DFT results

Formula & Space group & Case & Functional & Remark & Result \\
\hline
bare Si(001)-2×1 & - & band of the symmetric Si-Cl stretch of Cl bonded to Si (one mode per cell) at the reacting site after the step SiH2Cl2(g) → SiHCl2* + H* (at the two atoms of one dimer (bare Si and bare C)), in-plane cell area of 2.4 nm² & r²SCAN+rVV10 & the product may have lower forms & ω_harm 506 cm⁻¹; harmonic wavenumber after deuteration (H → D) 496 cm⁻¹ \\
Ga DB backed by three As atoms near the In0.5Ga0.5As(110)/Al2O3 interface & - & 1.2 Å into the In0.5Ga0.5As from interface 1, the upper (110) face of In0.5Ga0.5As against Al2O3, total charge -1, reaction: Ga-H + H in a bond of the channel → bare Ga + H2 & r²SCAN + transition-state theory with a kT/h prefactor & one path at one site in one model; the bonds that change differ from those named; not checked against measurements & log10 of the ZPE-corrected forward rate constant in s⁻¹ at 125 °C 3.4; log10 of the ZPE-corrected forward rate constant in s⁻¹ at 400 °C 7.5; log10 of the reverse-reaction rate per second with zero-point vibrational energy correction, 125 °C 3.1; log10 of the reverse-reaction rate per second with zero-point vibrational energy correction, 400 °C 7.3 \\
monoclinic HfO2 & P21/c & Nb on Hf's site next to Si on Hf's site, net spin 0 μB at charge +1 and 1 μB at charge 0 & DFT-r2SCAN & the host also self-traps holes; such barriers missed their lab check, and real ones can be far lower & classical hole-capture energy barrier from the crossing of the configuration-coordinate curves, initial charge 0 2.13 eV; Marcus activation energy for hole capture by the defect in charge state 0 2.09 eV \\
H-terminated Ge(111) (one H per surface Ge atom) & - & etch step (*Ge)GeF3 + HF(g) + HF(g) → *GeH + GeF4(g) + HF(g) (HF breaking the last Ge-Ge back bond, with a second HF as the proton's relay; once the site has reacted with 2 HF), simulation cell of 1.25 nm² & HSE06-D3(BJ)//r²SCAN+rVV10 & r2SCAN+rVV10 missed its lab check on barriers; may include the relief of strain in an etched pit; other bonds change too & reverse barrier height (from an intermediate state) 0.93 eV \\
metathesis reaction GeH2(CH2CH3)2 + Zn(C2H5)2 → GeH(CH2CH3)3 + ZnH(C2H5) in the gas phase & - & - & transition-state theory with Eckart tunneling on PBE0-D3(BJ)//ωB97X-D3(BJ) & not checked against measurements & log₁₀ of the rate coefficient in cm³ molecule⁻¹ s⁻¹ at 100 °C in the high-pressure limit -33.5; log₁₀ of the rate coefficient in cm³ molecule⁻¹ s⁻¹ at 200 °C in the high-pressure limit -29.8; log₁₀ of the rate coefficient in cm³ molecule⁻¹ s⁻¹ at 300 °C in the high-pressure limit -27.4; log₁₀ of the rate coefficient in cm³ molecule⁻¹ s⁻¹ at 400 °C in the high-pressure limit -25.7 \\
Si2H6 adsorbed on α-cristobalite SiO2(101) with 4.9 F per nm² & - & adsorbed without dissociation, 0.61/nm² & RPBE-D3//r²SCAN+rVV10 & not checked against measurements & E_ads (negative for stable adsorption) -0.29 eV \\
amorphous Ga-Zn-O with Ga:Zn = 1:5 & - & O atom (bonded to 4 Zn; 3.57 Å from the defect) at interstitial H (charge -1; as a hydroxyl; nearest metals Zn at 2.4 Å, Ga at 2.4 Å, Zn at 2.5 Å, Zn at 2.7 Å and Zn at 2.7 Å) & DFT-r2SCAN & such values missed their lab check; a learned potential made the glass; metals trap two of the electrons, and in HSE06 such forms are almost never as stable as charge +1; includes a lasting rearrangement of the glass; the sign means little, as η is near 1 & C_Q (e²qQ/h) of ¹⁷O -1.23 MHz; EFG tensor asymmetry 0.90 \\
Hf2Si2O5N2 in non-crystalline form & - & reaction Si-N + HCl → Si-Cl + H-N of one molecule with one Si-N bond, for one typical Si–N bond of length 1.72 Å, Si bound to 2 O and 2 N, departing N bound to 3 Si, Si–N–Si angles of 109° and 128° to this bond & r²SCAN on r²SCAN+rVV10 geometries & barely checked against measurements; a learned potential made the glass; other bonds change too; probably about 0.2 eV too low, to judge by coupled cluster on molecules; the search is unsure in glasses with a metal; includes the molecule's move from another atom, where it may react more easily; the attacked bond doesn't fully break & energy barrier relative to the most stable pre-reaction complex at the bond 0.19 eV \\
tetragonal rutile SnO2 & - & nearest-neighbor N_O–Zn_Sn pair, charge 0, spin 1/2, about C1 symmetry, nucleus: O with 3 Sn at 2.05 to 2.08 Å, 2.8 Å from the atom with the most spin & PBEsol on HSE06 geometries & - & ¹⁷O isotropic hyperfine coupling constant -8.68 MHz; uniaxial hyperfine constant b of the oxygen-17 nucleus (A∥ = a + 2b) -6.26 MHz; ¹⁷O nuclear quadrupole coupling e²Qq/h 6.18 MHz; site spin magnetisation (Voronoi-cell integration) 0.037 electrons \\
Al2SiO5 layer on the (0001) surface of GaN & - & Ga atom (bonded to 4 N at 1.86 to 1.98 Å; 1.9 Å from the defect's centre; 1.7 Å into the GaN from the interface at the N face (000-1) of GaN) at an N dangling bond (backed by three Ga) (charge -1; 1.1 Å into the GaN from the interface at the N face (000-1) of GaN) in a stack & PBEsol ΔSCF on HSE06 geometries & atoms' shifts narrowly missed their lab check; one small model of the interface & shift in the gallium 2p core-electron binding energy from its mean inside the pristine GaN -0.72 eV; gallium 2p chemical shift excluding final-state screening, referred to the average photoemission line inside the GaN without the defect -0.78 eV; total Ga 2p BE shift minus its initial-state part (ref. mean line inside defect-free GaN) 0.06 eV \\
clean (111) surface of iridium & - & band of the antisymmetric deformation of CH3 bonded to C (2 modes per cell) at the reacting site before the step Et* + H* → C2H6 (earlier: C2H6 dissociates at a bond to H), in-plane cell area of 1.0 nm² & DFT-PBEsol & such values missed their lab check in r2SCAN+rVV10 & intensity-weighted band centre (harmonic) 1346 cm⁻¹ \\
a single Pd adatom at a B step (with a triangular microfacet) of Au(111) & - & - & r²SCAN+rVV10 & this method missed its lab check on metal adatoms & adatom binding energy at the foot of the step, relative to the free atom (negative if bound) -3.978 eV \\
amorphous indium gallium zinc oxide with an atomic ratio of In:Ga:Zn = 3:1:1 & - & O atom (bonded to 2 In, 1 Ga and 1 Zn; 2.73 Å from the defect) at an O vacancy (charge +2; the missing O was bonded to 3 In; nearest metals In at 2.4 Å, In at 2.5 Å, In at 3.0 Å, Zn at 3.1 Å and In at 3.2 Å) & LAK on r²SCAN geometries & such values missed their lab check; a learned potential made the glass & C_Q (e²qQ/h) of ¹⁷O 2.48 MHz \\
NbN & P-6m2 & point defect Os_N, chemical-potential range limited by precipitation of the pure elements or by vacancies forming spontaneously, without other compounds as competing phases & PBEsol on r²SCAN geometries & not checked against measurements; may not be converged with the cell's size & heat of solution of bulk osmium at the Nb-rich limit 8.47 eV; heat of solution of bulk osmium at the N-rich limit 11.13 eV \\
S single adatom on wurtzite-structure ZnO (10-10), no adsorbates & - & - & HSE06//r²SCAN+rVV10 & the same calculation in r2SCAN+rVV10 missed its lab check on barriers; assumes that the spin changes freely along the path & lowest hopping diffusion barrier 1.731 eV; second-lowest directional hopping barrier for surface diffusion 1.965 eV \\
ordered Hf0.5Zr0.5O2 & Pc & nearest-neighbor W_Hf–O_i pair, polar o-phase, alternating Hf/Zr (001) layers, q = 0, 3-coordinate O site, defect point group C1 & RPBE at r²SCAN's lattice & - & O–W bond length at the defect 1.827 angstrom \\